compound, symmetry, case, method, remark, "on-site force constant (stiffest axis, with all other atoms held) [eV/Å²]", "on-site force constant (middle axis, with all other atoms held) [eV/Å²]", "on-site force constant (softest axis, with all other atoms held) [eV/Å²]"
4H-CSi, -, "defect pair of a Si-on-C antisite and N at the C position (SiC–NC), 4H polytype, charge -1, Cs symmetry, atom: the defect's N, with 4 Si as neighbours", r2SCAN meta-GGA, the structure may be metastable in r2SCAN; may depend on the cell's size and k-points, 27.8, 15.9, 7.73
hexagonal La2O3, P-3m1, "defect pair of a native O interstitial and interstitial H (O_i–H_i), charge -1, at a 6-fold site of O, C2h symmetry, atom: the defect's O, with 1 H, 3 La and 2 O as neighbours", r2SCAN meta-GGA, the structure may be metastable in r2SCAN, 19.8, 12.3, 8.13